formula  space group  method  reflection dip wavelength λ$_{dip}$ [nm]  reflectivity at the dip [%]
Ni$_2$CuAuZn$_4$  No. 166  r2SCAN meta-GGA  550  43
AgO  No. 131  r2SCAN meta-GGA  680  4
Nb2WMn  Fm-3m  r2SCAN meta-GGA  400  51
Sc$_6$BiSb$_3$As$_2$  No. 12  r2SCAN meta-GGA  540  41
Sc$_5$Al$_2$  No. 166  r2SCAN meta-GGA  720  50
Pd6Sb2Se  P-62m  r2SCAN meta-GGA  420  39
Ag3Ga  Pmmn  r2SCAN meta-GGA  490  59
HfFeIrSn  No. 216  r2SCAN meta-GGA  570  39
SrPt$_3$Zn$_2$  No. 191  r2SCAN meta-GGA  670  53
ZrTa$_5$C$_6$  No. 12  r2SCAN meta-GGA  420  26
Zr$_3$Ag$_2$In$_4$  No. 12  r2SCAN meta-GGA  520  43
Lu$_5$Ga$_3$  No. 193  r2SCAN meta-GGA  580  51